Computed values

Calculations on Cu6Se [R-3m] with SevenNet-0 (machine-learned potential) (remark: doubtful: it relaxed to a cell whose proportions differ from the given one's by over 8%) yield a V/N of 12.8 A^3/atom.